Simulation summary

TASK gives defect complex of C_O and H near the interface of amorphous Al2O3 on amorphous InGa3Zn2O8 (at a depth of 1.0 Å in amorphous InGa3Zn2O8 from interface 1) (remark: one site in one model; a metastable level in HSE06; the glass itself may hold the carrier; the passivant doesn't stay bonded at the defect; includes a wider rearrangement of the stack; an unsure charge correction; its depth differs with its charge; the same calculation in HSE06 missed its lab check) a Fermi level above the amorphous InGa3Zn2O8 VBM at which charge states +6 and +5 have equal formation energy of 0.39 eV.

DFT-r2SCAN predicts that a Zn atom (bonded to 5 O; to 4 O without the defect; 3.43 Å from the defect) at an O vacancy with one H 4.0 Å away (charge -1; as H on metal; the missing O was bonded to 2 Ga and 2 Zn; the metals nearest to the vacant site are Ga at 1.3 Å, Zn at 1.8 Å, Zn at 2.0 Å, Zn at 3.1 Å and Ga at 3.6 Å) in non-crystalline In–Ga–Zn oxide with [In]:[Ga]:[Zn] = 1:3:6 (remark: not checked against measurements; a learned potential made the glass; metals trap two of the electrons, and in HSE06 such forms are almost never as stable as charge +1; includes a lasting rearrangement of the glass; without the cell's charged background, about 0.2 eV higher per unit of positive charge; with the core hole its sign may differ) has an initial-state Zn 1s core-level shift (CLS) from the mean Zn binding energy in the defect-free film of 0.01 eV and a ΔE_B(Zn 1s, initial state) with respect to the same site in the defect-free cell of -0.30 eV.

binary-encounter-Bethe (BEB) theory on G0W0 levels//ωB97X-D3(BJ) predicts that gaseous In(O2CH) (name: (formato)indium) (remark: not checked against measurements) has a 70 eV total electron ionisation (EI) cross-section of 9.46 Å², a 100 eV total electron ionisation (EI) cross-section of 9.57 Å², a 200 eV total electron ionisation (EI) cross-section of 8.18 Å², a 500 eV total electron ionisation (EI) cross-section of 5.16 Å² and a 1000 eV total electron ionisation (EI) cross-section of 3.23 Å².

r2SCAN+rVV10//rev-vdW-DF2 predicts that the reaction CHC(O)CC(CH)O* → CHC(O)CCO* + CH* on Ir(100) (remark: not checked against measurements) has a reaction energy relative to isolated adsorbed species, without coadsorbate interactions of -0.24 eV.